Simulation summary

Cs2Hg2Te3 [C2/m], +3% shear strain between [100] and [010] / HSE03 / calculated E_g 0.70 eV